Computed values

HgLaScCd in F-43m by HSE03 → volume per atom 26.4 Å3/atom